DFT results

MnCa₃AsF₅ (R3̄m)
functional: r2SCAN+U
net magnetization: 0.0 μB/atom

Mn₃CaO₄ (P2₁2₁2)
functional: r2SCAN
net magnetization: 0.0 μB/atom

HgCs₂S₂ (Pbam)
functional: r2SCAN+rVV10
net magnetization: 0.0 μB/atom

PtCu₃O₄ (Pmna)
functional: r2SCAN+U+rVV10
net magnetization: 0.0 μB/atom

AuAlWO6 (Pbcm)
functional: r2SCAN
net magnetization: 0.0 μB/atom

AgZn5C3 (Pmc21)
functional: r2SCAN
net magnetization: 0.0 μB/atom

GaHfF7 (Pca21)
functional: r2SCAN+rVV10
net magnetization: 0.0 μB/atom

Ga₂InGe₃ (Cm)
functional: r2SCAN
net magnetization: 0.0 μB/atom

BiIr₄ZrSc₃Sb₃ (P4̄3m)
functional: r2SCAN
net magnetization: 0.0 μB/atom

SnCrAuTe₅ (Cmmm)
functional: r2SCAN+rVV10
net magnetization: 0.0 μB/atom

Ag₂S₂O₅ (P2₁/c)
functional: r2SCAN+rVV10
net magnetization: 0.0 μB/atom

iron tetrafluoride (P2₁/c)
functional: r2SCAN+U
net magnetization: 0.0 μB/atom

MgNi2Bi4 (Cmcm)
functional: r2SCAN+rVV10
net magnetization: 0.0 μB/atom

CaIr5Si3 (Cmcm)
functional: r2SCAN
net magnetization: 0.0 μB/atom

silver(I) tungstate (Pnnm)
functional: HSE06
net magnetization: 0.0 μB/atom

MnHf (Pm3̄m)
functional: r2SCAN
net magnetization: 1.2 μB/atom